Computed values

r2SCAN+D3(BJ)-ATM gives Ca2LaNbO6 (I4/m) an enthalpy of formation of -3.19 eV/atom.